| Formula | Symmetry | Method | Remark | E<sub>form</sub> [eV per atom] |
|---|---|---|---|---|
| cubic Ru<sub>2</sub>GeSi | Fm-3m, No. 225 | HSE06 hybrid DFT | doubtful: it includes the strain energy of another functional's geometry | -0.60 |
| orthorhombic Mg<sub>3</sub>DyY<sub>2</sub>ZnSi<sub>2</sub> | Amm2, No. 38 | PET-OMat-S (machine-learned potential) | - | -0.54 |
| monoclinic Hf<sub>2</sub>TiSe<sub>2</sub>Te<sub>4</sub> | C2/m, No. 12 | r2SCAN meta-GGA | doubtful: it includes the strain energy of another functional's geometry | -1.10 |
| monoclinic Pb<sub>5</sub>STe<sub>4</sub> | C2/m, No. 12 | PET-MAD-S 1.6 (machine-learned potential) | - | -0.54 |
| tetragonal LaRh<sub>2</sub>Si<sub>2</sub>N | I4/mmm, No. 139 | HSE06 hybrid DFT | doubtful: it includes the strain energy of another functional's geometry | -1.33 |
| monoclinic PtNiSi<sub>2</sub> | P2<sub>1</sub>/m, No. 11 | optB86b-vdW | doubtful: it includes the strain energy of another functional's geometry | -0.58 |
| hexagonal Nb<sub>4</sub>Cr<sub>3</sub> | P6/mmm, No. 191 | HSE06 hybrid DFT | - | 0.51 |
| Ni4Cu2Ag2In3Sn | Imm2 | r2SCAN meta-GGA | - | 0.00 |
| monoclinic Au<sub>4</sub>In<sub>4</sub>Te<sub>7</sub>Se | Cm, No. 8 | MACE-MPA-0+D3(BJ) (machine-learned potential) | - | -0.18 |
| monoclinic Zr<sub>6</sub>MoAg | C2/m, No. 12 | BEEF-vdW | doubtful: it includes the strain energy of another functional's geometry | 0.00 |
| Sr2Ag | C2/m | HSE06 hybrid DFT | doubtful: it includes the strain energy of another functional's geometry | -0.16 |
| tetragonal Hf<sub>2</sub>MoIn | P4/mmm, No. 123 | DFT (PBEsol) | - | -0.24 |